First-principles data

DFT (r2SCAN) run on Cu replacing Ni at the Σ7 (321) symmetric tilt boundary about [-111] in CsCl-type NiAl, substitutional at a Ni site 3.5 Å from the GB plane, one solute per 0.92 nm² (remark: not checked against measurements) finished: ΔE_seg from a substitutional site in bulk NiAl (negative = attractive) = 0.01 eV